Relaxed structures from a DFT study of amorphous W45Si30N25; melt-quenched

They can include metastable forms, forms that only their symmetry keeps from distorting, and reference structures, such as a clean host or a free molecule. Many lattices were held, and may come from another functional. Learned potentials proposed many of the starting structures, and made any amorphous part.

A cell of the glass (35 N, 42 Si and 63 W atoms), relaxed in PBEsol with its volume free:
140
Lattice="12.313 0 0 0 12.313 0 0 0 12.313" pbc="T T T"
N 4.255 12.191 0.187
Si 6.347 2.471 0.302
Si 10.229 3.892 0.428
N 6.277 4.302 0.373
W 0.504 7.37 0.505
W 6.503 9.145 0.492
W 7.225 6.2 0.58
Si 8.862 9.979 1.006
Si 6.786 12.086 0.964
W 12.189 12.151 1.142
Si 0.618 2.861 1.182
Si 3.353 2.995 1.246
Si 11.566 9.739 1.236
W 4.14 10.488 1.226
W 2.623 0.592 1.325
W 1.978 5.253 1.303
Si 1.645 10.483 1.282
N 8.922 6.922 1.406
W 4.65 5.19 1.481
N 4.86 8.462 1.521
W 9.307 0.177 1.566
N 6.01 10.793 1.889
W 3.013 7.696 1.99
Si 6.874 4.146 2.145
W 10.734 7.61 2.243
Si 9.31 2.794 2.326
W 11.769 4.814 2.427
Si 5.816 7.23 2.447
Si 4.694 1.155 2.473
W 7.03 1.685 2.632
N 2.642 9.786 2.606
W 9.028 5.274 2.708
W 8.081 8.175 2.836
N 10.903 12.012 2.757
W 11.455 1.717 2.98
W 0.584 6.919 3.32
Si 1.301 0.176 3.444
W 1.776 2.928 3.412
N 8.242 0.218 3.48
W 4.664 3.414 3.55
W 9.095 10.638 3.555
N 9.948 8.841 3.686
N 7.273 9.87 3.836
W 6.174 11.654 3.842
N 2.557 7.521 3.862
N 12.188 3.458 3.957
W 2.879 5.523 3.964
Si 2.778 10.512 4.221
Si 5.455 5.664 4.365
Si 11.578 8.943 4.418
Si 7.642 3.538 4.455
W 3.478 0.767 4.567
Si 10.72 6.186 4.625
N 4.367 11.083 4.592
Si 8.677 1.417 4.739
N 10.431 1.348 4.829
W 10.275 3.592 4.751
W 11.552 11.812 4.758
Si 5.788 1.889 5.053
W 8.204 5.815 5.228
W 0.575 4.809 5.321
N 7.809 7.693 5.327
N 9.719 10.907 5.338
N 2.197 9.62 5.648
Si 1.127 1.128 5.66
Si 3.387 3.702 5.731
W 1.921 7.508 5.737
W 7.275 9.485 5.808
N 6.967 11.556 5.798
N 5.497 9.039 6.245
Si 0.691 10.418 6.231
W 5.991 4.173 6.428
Si 3.791 6.08 6.435
W 5.102 12.135 6.381
W 6.068 7.118 6.49
W 11.73 7.522 6.607
Si 7.734 0.625 6.691
W 10.966 1.349 6.844
W 8.616 3.456 6.986
W 3.78 8.984 7.054
Si 3.35 1.467 7.151
W 1.372 3.121 7.187
Si 11.239 3.793 7.245
Si 9.91 5.866 7.25
N 11.747 9.473 7.151
W 10.127 10.907 7.206
N 8.368 9.831 7.341
Si 1.272 5.867 7.503
N 9.21 0.409 7.616
N 4.136 10.855 7.559
N 1.349 11.262 7.599
Si 6.098 1.972 7.783
Si 0.037 12.258 8.166
W 7.605 5.569 8.272
N 6.3 7.239 8.38
W 3.925 3.673 8.52
N 5.584 4.82 8.524
N 3.843 8.359 8.812
Si 8.628 9.186 8.93
W 4.332 6.351 9.099
W 11.249 9.352 9.132
Si 1.778 10.446 9.103
W 4.785 12.02 9.082
Si 2.371 0.956 9.319
W 12.17 2.346 9.352
Si 1.514 4.394 9.388
N 0.947 8.907 9.388
W 10.09 0.441 9.517
Si 7.952 3.383 9.506
W 10.251 4.336 9.533
W 9.853 7.107 9.466
N 9.541 10.655 9.508
W 0.474 6.955 9.555
N 6.683 11.878 9.607
N 10.287 2.347 10.026
N 3.162 2.457 10.092
W 6.869 7.608 10.216
W 6.733 1.421 10.277
Si 4.669 8.877 10.265
N 4.508 10.575 10.303
N 11.266 5.904 10.397
W 0.271 12.23 10.545
W 5.908 4.786 10.654
Si 8.284 5.524 10.73
N 7.073 9.426 10.881
Si 2.29 6.455 11.128
W 3.297 4.205 11.207
W 7.724 11.247 11.223
W 2.821 11.387 11.169
W 0.521 9.686 11.321
W 4.43 1.542 11.374
W 1.625 1.957 11.528
W 0.181 4.64 11.51
Si 10.586 8.516 11.544
W 10.344 11.054 11.554
Si 8.648 1.353 11.754
W 11.06 1.747 11.968
W 4.631 7.129 11.981
Si 2.757 8.838 11.991
W 10.17 6.179 12.204

A cell of the glass (35 N, 42 Si and 63 W atoms), relaxed in PBEsol with its volume free:
140
Lattice="12.262 0 0 0 12.262 0 0 0 12.262" pbc="T T T"
N 11.675 11.341 0.15
N 11.121 2.257 0.23
W 5.224 11.186 0.421
Si 8.282 4.502 0.52
W 3.622 3.608 0.811
Si 0.972 12.111 0.786
W 10.493 5.862 0.918
W 7.144 7.054 0.878
Si 7.944 9.5 0.972
W 3.241 1.026 1.078
W 4.423 6.21 1.08
N 8.034 0.963 1.167
Si 6.575 2.009 1.157
N 0.16 5.224 1.248
W 0.19 9.755 1.237
N 5.317 0.786 1.445
N 0.982 1.401 1.698
N 6.729 10.529 1.68
W 9.898 8.289 1.805
W 2.428 8.318 1.936
N 2.943 5.121 1.999
W 11.334 2.892 2.141
N 10.062 4.219 2.216
W 5.46 8.92 2.23
W 6.399 4.22 2.275
W 2.921 10.923 2.402
Si 8.995 0.281 2.467
N 10.4 1.226 2.574
N 3.29 2.412 2.575
Si 1.298 5.237 2.645
W 8.685 5.623 2.912
N 1.216 7.03 2.857
Si 4.948 0.024 2.992
N 10.429 6.695 3.111
Si 6.127 6.641 3.169
Si 10.922 10.347 3.185
N 0.501 3.789 3.333
Si 6.792 11.001 3.37
W 1.447 1.845 3.643
N 7.808 3.914 3.629
W 11.935 7.958 3.588
W 4.125 5.231 3.689
Si 8.259 8.937 3.665
N 2.031 12.133 3.878
Si 3.623 9.189 4.023
Si 4.092 2.488 4.148
N 5.338 3.692 4.136
N 2.158 5.427 4.288
W 1.037 10.256 4.316
N 4.697 0.937 4.475
W 10.603 1.616 4.498
Si 5.952 8.557 4.689
W 8.836 11.317 4.661
Si 11.659 4.049 4.782
W 2.149 7.348 4.793
N 2.617 2.865 5.041
Si 3.494 12.064 5.049
N 0.186 1.724 5.115
Si 8.184 1.314 5.246
W 8.929 3.73 5.152
W 10.34 6.14 5.218
Si 7.769 6.345 5.251
Si 10.098 9.023 5.312
Si 11.312 11.559 5.257
Si 4.618 6.539 5.701
Si 6.309 10.846 5.766
N 4.522 10.881 5.945
W 6.039 4.457 6.047
N 0.561 4.095 6.144
W 2.547 4.748 6.126
W 12.177 8.03 6.211
W 7.823 8.851 6.328
N 2.623 0.486 6.385
Si 1.193 11.73 6.418
W 4.162 8.84 6.572
W 1.35 2.207 6.692
W 10.093 0.855 7.066
Si 7.933 2.558 7.231
Si 2.233 7.276 7.244
W 12.056 5.518 7.343
W 10.298 10.468 7.321
Si 4.197 3.283 7.414
Si 6.816 6.309 7.428
W 7.678 12.063 7.37
Si 10.095 7.388 7.487
W 8.878 4.873 7.821
W 1.124 9.662 7.813
N 11.775 1.888 7.855
N 3.138 10.01 8.02
W 4.906 11.214 8.089
W 4.37 5.912 8.203
W 3.115 1.067 8.291
W 5.818 1.486 8.342
Si 5.806 8.318 8.373
N 10.789 4.507 8.518
W 0.197 0.064 8.627
Si 8.08 9.958 8.623
Si 1.988 5.424 8.696
W 6.502 3.983 8.831
N 11.754 10.357 8.775
W 8.151 7.523 9.04
Si 11.448 3.021 9.128
Si 1.855 3.091 9.104
W 0.39 7.535 9.197
W 3.455 8.406 9.39
Si 2.55 11.11 9.396
Si 9.727 11.718 9.425
W 8.52 1.585 9.546
W 10.331 9.023 9.736
W 10.357 6.12 9.886
N 5.037 4.993 9.969
W 4.208 3.073 10.073
W 6.896 11.734 10.074
N 10.294 2.351 10.154
N 0.491 3.488 10.217
N 1.531 6.289 10.339
Si 8.016 5.289 10.367
Si 4.972 10.121 10.378
W 5.848 6.849 10.544
W 4.449 0.329 10.579
W 0.38 10.266 10.664
W 1.759 0.786 10.787
Si 6.452 2.031 10.867
W 7.277 9.203 10.937
W 3.343 5.586 10.951
W 11.105 0.594 11.179
N 10.707 4.763 11.407
N 3.451 1.916 11.522
Si 9.921 3.21 11.632
W 0.352 5.27 11.564
Si 9.128 7.621 11.624
W 1.849 7.93 11.685
W 5.994 4.422 11.811
Si 11.6 7.916 11.829
Si 8.574 0.23 11.886
W 10.016 10.279 11.946
W 2.75 10.585 11.901
N 2.12 4.216 11.961
W 4.491 8.414 12.039
W 0.893 2.626 12.24

A cell of the glass (35 N, 42 Si and 63 W atoms), relaxed in PBEsol with its volume free:
140
Lattice="12.2918 0 0 0 12.2918 0 0 0 12.2918" pbc="T T T"
W 3.96 2.91 0.167
W 2.069 5.173 0.233
Si 9.008 9.78 0.317
N 9.046 2.172 0.487
Si 6.434 3.388 0.466
Si 6.726 10.342 0.547
W 3.045 0.421 0.569
W 8.067 5.625 0.706
W 2.318 10 0.698
W 8.145 0.392 0.996
Si 3.328 7.114 0.975
W 1.142 2.446 1.112
W 0.516 7.577 1.188
Si 5.72 6.538 1.319
W 11.765 4.526 1.413
Si 10.264 6.737 1.363
Si 11.557 9.701 1.391
N 2.639 3.823 1.56
W 10.732 1.664 1.65
N 2.399 8.291 1.827
Si 4.402 10.937 1.788
W 0.226 11.917 2.03
W 8.272 3.096 2.134
W 5.787 1.384 2.165
N 7.193 7.075 2.189
W 4.163 4.941 2.397
N 10.316 3.518 2.451
Si 6.052 8.621 2.476
W 9.564 11.089 2.575
W 3.305 2.365 2.779
W 6.578 11.144 2.872
Si 2.573 12.232 2.869
W 1.423 9.285 3.247
W 9.799 5.222 3.337
Si 0.893 5.731 3.343
N 0.534 7.44 3.331
W 10.854 8.048 3.364
Si 8.203 0.897 3.494
N 2.745 5.788 3.508
Si 8.42 9.098 3.471
N 7.931 4.483 3.651
W 0.559 1.757 3.857
W 6.658 6.09 3.978
Si 11.513 10.341 3.965
N 4.882 1.866 4.061
N 5.266 4.58 4.144
N 5.443 7.868 4.099
W 6.58 3.012 4.15
W 4.058 10.755 4.306
N 2.181 2.852 4.444
N 2.834 9.119 4.499
W 10.495 0.3 4.658
Si 8.942 7.159 4.849
N 6.073 10.587 4.822
W 1.148 11.723 4.78
W 4.079 6.092 4.895
N 0.54 5.146 4.964
W 5.96 0.433 5.089
Si 10.742 2.87 5.107
W 3.255 1.17 5.204
W 8.099 11.067 5.161
W 6.918 8.525 5.511
Si 1.676 4.028 5.593
W 8.449 4.626 5.694
W 11.055 5.746 5.749
W 4.227 8.587 5.801
N 2.99 11.527 5.8
W 8.452 1.705 5.931
Si 10.828 8.23 6.02
N 3.175 4.704 6.175
N 9.826 11.346 6.248
N 3.053 7.134 6.289
W 11.768 10.685 6.499
N 7.347 0.073 6.566
W 0.151 1.328 6.559
Si 4.111 3.268 6.627
Si 6.447 6.045 6.628
Si 6.509 3.514 6.781
N 1.29 3.023 6.98
N 5.67 9.099 7.126
Si 4.467 0.11 7.233
N 9.806 5.249 7.255
W 8.635 6.947 7.439
N 3.156 9.449 7.416
W 1.946 11.083 7.444
W 9.288 9.78 7.49
W 10.123 3.263 7.587
N 0.448 5.443 7.64
N 0.565 9.526 7.639
W 10.359 0.315 7.843
W 2.431 6.161 7.804
W 2.495 1.561 7.944
N 8.772 1.724 7.966
Si 0.22 3.763 8.127
Si 7.103 8.846 8.141
Si 7.453 11.43 8.089
N 3.727 3.256 8.403
N 6.5 3.327 8.577
W 4.984 4.943 8.679
Si 12.227 6.681 8.76
W 1.875 8.599 8.767
W 4.569 9.392 8.863
Si 0.401 0.472 8.99
Si 7.25 1.727 8.977
Si 10.448 8.198 9.085
N 7.974 5.942 9.173
W 11.988 10.389 9.372
N 10.322 3.526 9.506
W 5.534 12.077 9.537
N 3.61 0.924 9.623
W 9.848 5.486 9.579
N 0.978 3.462 9.69
Si 9.598 10.699 9.776
W 4.893 2.601 9.966
W 4.012 6.912 10.041
W 6.608 7.22 9.962
W 2.592 11.478 10.013
W 2.859 4.293 10.122
Si 9.963 0.869 10.287
W 7.327 4.23 10.333
Si 1.601 6.519 10.41
Si 6.676 9.673 10.469
N 10.101 7.345 10.619
W 1.885 1.734 10.696
Si 2.917 9 10.913
W 7.835 11.79 10.97
Si 7.959 2 11.218
Si 0.26 3.859 11.249
N 8.911 5.119 11.342
Si 0.335 8.908 11.299
W 10.065 3.383 11.437
W 11.711 6.231 11.508
Si 4.433 10.904 11.533
W 5.252 5.238 11.622
Si 8.625 7.681 11.584
Si 11.811 1.421 11.672
Si 0.783 11.58 11.694
Si 5.552 0.895 11.942
W 5.063 8.528 12.128
W 10.623 11.506 12.153
